DFT results

Nd₃BaN in Pm3̄m, cubic was studied in DFT-r2SCAN, where its density of states within about 0.2 eV of the Fermi level equals 1.613 states/eV per atom, its spin polarisation near the Fermi level equals 51.55 % and its largest spin moment on one atom equals 3.111 μB.
Within rVV10, GaSb₃STe₅ in R3m, rhombohedral is found to have a density of states within about 0.2 eV of the Fermi level of 0.163 states/eV per atom.